Computed values

When F-43m BP(110) contacted by Pnnm CuSe2(010) is calculated with r²SCAN+rVV10 with HSE06 band edges (remark: this method failed a lab check: a barrier's change between two metals on one substrate), the electron barrier is 1.08 eV and the hole barrier is 0.871 eV.

When amorphous Si0.7Ta0.3O1.84N0.2 on 4H-SiC is calculated with r²SCAN with hybrid band edges (remark: a learned potential made the glass; this method failed a lab check: barrier for electrons), the electron barrier is 1.71 eV.